Q: What does DFT-PBEsol give for GaBNP (P3m1) (under biaxial strain of +3.6% in the (0001) plane) (remark: doubtful: the gap is so narrow that the bands may be inverted)?
A: The hole effective mass (harmonic mean over directions) is 0.369 m_e.

Task: estimate the PET-OMAD-S (machine-learned potential) result for Ga3AlP4 (R3m).
Answer: average volume per atom 20.2 Å³ per atom

Task: estimate the PET-OMAD-S (machine-learned potential) result for Pb2MoWO8 (I-4).
Answer: shear modulus (VRH average) 24.08 GPa, VRH Young's modulus 64.81 GPa, highest zone-center phonon frequency of the computed cell 885.7 cm^-1, ΔE_mix vs. I41/a PbWO4 and I41/a PbMoO4 -0.006 meV atom⁻¹, Voigt-Reuss-Hill Poisson ratio ν_VRH 0.346 and polycrystalline P-wave velocity 3.644 km s⁻¹

Q: What does PET-MAD-S 1.6 (machine-learned potential) give for WMoBSi (P3m1)?
A: The incompressibility is 236 GPa.

Q: What does DFT-PBE give for MoTaW2 (P4mm)?
A: The average volume per atom is 16.4 Å³ per atom.

Q: What does PET-OMAD-S (machine-learned potential) give for SnMoSe4 (I-4)?
A: The formation energy from the elements is -0.15 eV atom⁻¹.

Q: What does DFT-PBEsol give for CsBiSe2 (R-3m)?
A: The average volume per atom is 33.1 Å³ per atom.

Q: What does DFT (LDA) give for zinc-blende AlP (F-43m) (+0.8% uniaxial strain along [001])?
A: The electron band mass is 0.32 m_e.